Computed values

1. ZnGa2Sn2S8 (P-4): r2SCAN+rVV10 net magnetization 0.00 μB/atom
2. monoclinic Ba4Al2Hf2O11 (No. 8): DFT (r2SCAN) net magnetization 0.00 μB/atom
3. BaHF (P-62m): vdW-DF-cx net magnetization 0.00 μB/atom
4. rhombohedral RbNa2Ag3Sb2 (No. 166): r2SCAN+rVV10 net magnetization 0.00 μB/atom
5. α-ThC2 (C2/c): DFT (r2SCAN) net magnetization 0.00 μB/atom
6. rhombohedral NaAcSe2 (No. 166): DFT (r2SCAN) net magnetization 0.00 μB/atom
7. triclinic W3Se2Br2 (No. 2): r2SCAN+rVV10 net magnetization 0.00 μB/atom
8. Cu6ZnSn (P-6m2): DFT (PBEsol) net magnetization 0.00 μB/atom
9. hexagonal Pt2InSn (No. 187): DFT (PBEsol) net magnetization 0.00 μB/atom
10. hexagonal Ca2InN (No. 194): r2SCAN+rVV10 net magnetization 0.00 μB/atom
11. rhombohedral Na2TiTeO6 (No. 146): DFT (r2SCAN) net magnetization 0.00 μB/atom
12. cubic LaNi4In (No. 216): DFT (r2SCAN) net magnetization 0.00 μB/atom